trigonal yttrium oxyfluoride, Gd on the Y site (Gd_Y) by DFT-r2SCAN => distance between Gd and its nearest neighbor O in the -1 charge state 2.28 angstrom, Gd displacement from the ideal lattice site, charge state -1 0.07 angstrom, distance between Gd and its nearest neighbor O in the -2 charge state 2.27 angstrom, Gd displacement from the ideal lattice site, charge state -2 0.13 angstrom
MgO [Fm-3m], Gd on Mg's site by DD-RSH-CAM => distance between Gd and its nearest neighbor O in the +1 charge state 2.22 angstrom, Gd displacement from the ideal lattice site, charge state +1 0.00 angstrom, distance between Gd and its nearest neighbor O in the 0 charge state 2.24 angstrom, Gd displacement from the ideal lattice site, charge state 0 0.01 angstrom
alpha-quartz SiO2 [P3221], Gd on Si's site by DD-RSH-CAM => distance between Gd and its nearest neighbor O in the +3 charge state 2.08 angstrom, Gd displacement from the ideal lattice site, charge state +3 2.50 angstrom, distance between Gd and its nearest neighbor O in the +1 charge state 2.10 angstrom, Gd displacement from the ideal lattice site, charge state +1 1.57 angstrom, distance between Gd and its nearest neighbor O in the 0 charge state 2.05 angstrom, Gd displacement from the ideal lattice site, charge state 0 0.27 angstrom